Calculated properties

InGaZnO4 quenched into the amorphous state at 270 K ps⁻¹, O atom (bonded to 1 In, 1 Ga and 1 Zn at 1.91 to 2.04 Å), defect-free, melt-quenched sample 3 / HSE06 on r2SCAN geometries (remark: such values missed their lab check; a learned potential made the glass) / electric quadrupole coupling constant C_Q of the O-17 nucleus 5.81 MHz
a-InGaZnO (In:Ga:Zn = 1:3:2), O atom (bonded to 2 Ga and 1 Zn; 2.50 Å from the defect) at an O vacancy holding one H (charge -1; as H on metal; the missing O was bonded to 2 In, 1 Ga and 1 Zn; nearest metals In at 2.0 Å, In at 2.2 Å, Ga at 2.2 Å, Zn at 2.3 Å and Ga at 3.5 Å) / LAK on r2SCAN geometries (remark: such values missed their lab check; a learned potential made the glass; metals trap two of the electrons, and in HSE06 such forms are almost never as stable as charge +1; the sign means little, as η is near 1) / electric quadrupole coupling constant C_Q of the O-17 nucleus 2.97 MHz